PBEsol predicts that triclinic Cs2Hg3Zr2S8 (P-1, No. 2) has a B_0 of 16 GPa. AM05 gives rhombohedral RbCd2BO3BrCl (R3, No. 146) a B_0 of 23 GPa.